HgTeSe2 in C2/m, No. 12 by r2SCAN+rVV10 → modulus of rigidity (G) 18 GPa, Young's modulus (Y) 45 GPa
URb2O4 in I4/mmm, No. 139 by r2SCAN+rVV10 → modulus of rigidity (G) 27 GPa, Young's modulus (Y) 70 GPa
GaSr3Ge3 in Imm2, No. 44 by r2SCAN+rVV10 → modulus of rigidity (G) 34 GPa, Young's modulus (Y) 83 GPa
Cu3AsS4 in P-43m, No. 215 by r2SCAN meta-GGA → modulus of rigidity (G) 7 GPa, Young's modulus (Y) 19 GPa; vs observed: Cu3AsS4 (phase not stated): shear modulus = 47.5 GPa (298 K, ultrasound), Young's modulus = 132 GPa (298 K)
Nb2P4O15 in P21, No. 4 by r2SCAN meta-GGA → modulus of rigidity (G) 35 GPa, Young's modulus (Y) 80 GPa
BiPdCa in Pnma, No. 62 by r2SCAN+rVV10 → modulus of rigidity (G) 28 GPa, Young's modulus (Y) 74 GPa
Sn2MgAs2 in R-3m, No. 166 by r2SCAN+rVV10 → modulus of rigidity (G) 33 GPa, Young's modulus (Y) 83 GPa
CdTi2N in P63/mmc, No. 194 by r2SCAN meta-GGA → modulus of rigidity (G) 92 GPa, Young's modulus (Y) 227 GPa
Sc6Co5 in I4/mmm by r2SCAN meta-GGA → modulus of rigidity (G) 58 GPa, Young's modulus (Y) 143 GPa
ordered In0.2Al0.8Sb in I-4, No. 82 by r2SCAN meta-GGA → modulus of rigidity (G) 30 GPa, Young's modulus (Y) 76 GPa
Al7CuSr2 in P-4m2, No. 115 by r2SCAN+rVV10 → modulus of rigidity (G) 36 GPa, Young's modulus (Y) 91 GPa
AlTiGe in Cmcm, No. 63 by r2SCAN meta-GGA → modulus of rigidity (G) 84 GPa, Young's modulus (Y) 203 GPa